Calculated properties

La,Nb-codoped polar orthorhombic HfO2 (Pca2₁) with 6.25% La and 6.25% Nb on the cation sites, (001) film at -2% biaxial strain, one quasi-random Hf28La2Nb2O64 cell, lowest unconstrained path found for polarization reversal in 32 formula units | r2SCAN+rVV10 | volume per cation site (at the transition state) 33.04 Å³ | calculated band gap (at the transition state) 3.43 eV
wurtzite ZnO alloyed with Cd at 8.33% of the cation sites, (0001) film at +3% biaxial strain, one quasi-random Zn44Cd4O48 cell | r2SCAN+rVV10 | volume per cation site 24.57 Å³ | c/a ratio 1.504 | mean internal parameter u 0.3990 | mean in-plane stress (positive if tensile) 5.6 GPa
zinc blende ZnS with Ca on 16.7% of the cation sites, stress-free, one quasi-random Zn40Ca8S48 cell | r2SCAN+rVV10 | volume per cation site 41.65 Å³
Ge,Ti-codoped polar orthorhombic Hf0.5Zr0.5O2 (Pca2₁) with 6.25% Ge and 6.25% Ti on the cation sites, stress-free, one quasi-random Hf14Zr14Ge2Ti2O64 cell, uniform polarization reversal with the polar and spacer layers swapping roles | r2SCAN+rVV10 (remark: another path to the same state is lower) | volume per cation site (at the transition state) 34.72 Å³ | calculated band gap (at the transition state) 3.80 eV
HfO2:Cr (Pca2₁, 12.5% cation-site substitution, 3.12% of O sites vacant for charge balance), stress-free, one quasi-random Hf28Cr4O62 cell, uniform polarization reversal through the tetragonal structure | r2SCAN+rVV10 (remark: the tetragonal structure is distorted) | volume per cation site (at the transition state) 32.92 Å³ | calculated band gap (at the transition state) 2.25 eV
antipolar Pbca phase of ZrO2 with uncompensated oxygen vacancies at 3.12% of the oxygen sites, clamped to the polar phase's (001) plane at +2% biaxial strain, in its own lowest orientation, Zr32O62 cell | r2SCAN+rVV10 | volume per cation site 34.30 Å³ | mean in-plane stress (positive if tensile) 7.6 GPa
Ca,Ta-codoped polar orthorhombic Hf0.5Zr0.5O2 (Pca2₁) with 6.25% Ca and 12.5% Ta on the cation sites, stress-free, one quasi-random Hf13Zr13Ta4Ca2O64 cell, uniform polarization reversal with the polar and spacer layers swapping roles | r2SCAN+rVV10 | volume per cation site (at the transition state) 34.00 Å³ | calculated band gap (at the transition state) 3.87 eV
Mg,Nb-codoped polar orthorhombic Hf0.5Zr0.5O2 (Pca2₁) with 6.25% Mg and 12.5% Nb on the cation sites, stress-free, one quasi-random Hf13Zr13Nb4Mg2O64 cell | r2SCAN+rVV10 | volume per cation site 33.08 Å³ | mean polar displacement of the anions from their fluorite sites 0.278 Å
HfO2 in the orthorhombic Pbcn structure with 3.12% Mg and 6.25% Ta substitution on the cation sublattice, stress-free, one quasi-random Hf29Ta2MgO64 cell | r2SCAN+rVV10 | volume per cation site 36.18 Å³
Hf0.5Zr0.5O2:Lu (Pca2₁, 6.25% cation-site substitution, 1.56% of O sites vacant for charge balance), (111) film at +2% biaxial strain, one quasi-random Hf15Zr15Lu2O63 cell, uniform polarization reversal with the polar and spacer layers swapping roles | r2SCAN+rVV10 | volume per cation site (at the transition state) 34.22 Å³ | calculated band gap (at the transition state) 4.10 eV
Sr+Si co-substituted GaN in the zinc blende structure (cation site fractions: Sr 4.17%, Si 4.17%), stress-free, one quasi-random Ga44Sr2Si2N48 cell | r2SCAN+rVV10 | volume per cation site 23.04 Å³
La,Ta-codoped polar orthorhombic HfO2 (Pca2₁) with 6.25% La and 6.25% Ta on the cation sites, clamped to the polar phase's (001) plane at 0% biaxial strain, in its own lowest orientation, one quasi-random Hf28La2Ta2O64 cell | r2SCAN+rVV10 | volume per cation site 33.76 Å³ | mean in-plane stress (positive if tensile) 0.0 GPa